Calculations on the complex formed by a H interstitial and a vanadium substitutional on Si in 4H-carborundum (4H polytype, charge 0, spin 1, on the quasi-cubic site of Si, about Cs symmetry, nucleus: Si with 4 C at 1.85 to 1.93 Å, 2.76 Å from the atom with the most spin) with hybrid DFT (HSE06) (remark: the isotropic part lacks core polarization) yield a ²⁹Si Fermi contact term of -19.7 MHz and a ²⁹Si anisotropic HFCC A<sub>aniso</sub> (A∥ = A<sub>iso</sub> + 2A_aniso) of -0.84 MHz.
With hybrid DFT (HSE06), we obtain for the H-Se pair (H<sub>i</sub>–Se<sub>Si</sub>) in diamond cubic elemental silicon (charge 0, spin 1/2, about C3v symmetry, nucleus: Si with 1 H at 1.53 Å and 3 Si at 2.33 Å, 4.59 Å from the atom with the most spin) (remark: the cell is far too small for this state; the isotropic part lacks core polarization) a ²⁹Si Fermi contact term of -32.3 MHz and a ²⁹Si anisotropic HFCC A<sub>aniso</sub> (A∥ = A<sub>iso</sub> + 2A_aniso) of -0.03 MHz.